Task: estimate the optB88-vdW result for GaCuZr4 (No. 124) (remark: doubtful: it includes the strain energy of another functional's geometry).
Answer: enthalpy of formation -0.3 eV/atom

Q: What does mBEEF give for substitutional Si on the Sn site (Si_Sn) (site 2 of 2) in SnF3 (No. 225) (site fraction 1/8)?
A: The theoretical widest gap in the density of states around EF is 2.496 eV and the theoretical E_LUMO − E_HOMO is 2.496 eV.

Task: estimate the r2SCAN meta-GGA result for the (111) surface of delta-TiH2 (Fm-3m) (10.1 Å film).
Answer: surface energy γ 1.3 J m⁻²

Task: estimate the r2SCAN meta-GGA result for a film, in (110) orientation, of InTa3 (approximately 7 Å thick, with Pb on the outermost In sites).
Answer: work function Φ 4.5 eV

Task: estimate the rVV10 result for a 2D form of Mo2TiS6 (No. 8) (1L).
Answer: theoretical bandgap energy 0.2 eV

Task: estimate the DFT-LDA result for BiCdZnNaKSb (No. 8) (remark: doubtful: it includes the strain energy of another functional's geometry).
Answer: excess enthalpy over a mechanical mixture of P3m1 KNaCd2BiSb and P3m1 KNaZn2BiSb 16.32 meV atom⁻¹

Q: What does N12 give for the (100) surface of Sc2NiIn2Sn4 (Cmmm) (8.5 Å film) (remark: doubtful: it includes the strain energy of another functional's geometry)?
A: The surface energy γ is 1.0 J m⁻².

Task: estimate the DFT (PBEsol) result for a (110) film of Mn2As (about 8 Å thick, with Co for the outermost Mn) (remark: doubtful).
Answer: N(E) within ~0.2 eV of EF 0.903 states/eV per atom, electron spin polarization in an energy window around EF -5.49 % and maximum spin magnetic moment on a single atom 2.411 Bohr magnetons

Task: estimate the r2SCAN meta-GGA result for the (001) surface of LaCoGe2 (Cmcm) (6.3 Å film).
Answer: surface energy γ 1.2 J m⁻²

Q: What does GAM give for a (100)-oriented surface of NbCs2SeCl5 (No. 107) (14.6-Å-thick slab)?
A: The surface energy γ is 0.1 J m⁻².

Q: What does HSE06 hybrid DFT give for a (010)-oriented surface of Ga2CuPd3 (No. 72) (6.6-Å-thick slab)?
A: The N(E) within ~0.2 eV of EF is 0.234 states/eV per atom.

Q: What does HSEsol give for Fe substituting for Ti in MgLu2TiO6 (P21/c) (1 in 4) (remark: doubtful)?
A: The theoretical widest gap in the density of states around EF is 2.278 eV.

Q: What does DFT (PBEsol) give for substitutional Nb on the W site (Nb_W) in Ti2WHfO8 (No. 115) (site fraction 1/4) (remark: doubtful)?
A: The substitution energy E_sub is -2.5 eV.

Task: estimate the vdW-DF3-opt1 result for Rh3Bi2Se2 (C2/m).
Answer: N(E) within ~0.4 eV of EF 0.502 states/eV per atom

Q: What does PET-OMat-S (machine-learned potential) give for Ga2ZnZr (No. 123)?
A: The bulk elastic modulus is 98 GPa.

Q: What does MACE-MPA-0 (machine-learned potential) give for CaRuGa2 (Pnma)?
A: The lowest optical phonon frequency at Γ (imaginary shown as negative) is 54.49 cm-1.